DFT results

At the r2SCANh level, CaMg₂Ga₂N₄ [Cm, monoclinic] shows a calculated bandgap of 2.89 eV.
At the DFT (r2SCAN) level, MgZr₄N₅ [I4/m, tetragonal] shows an atomic volume of 11.8 Å³ per atom.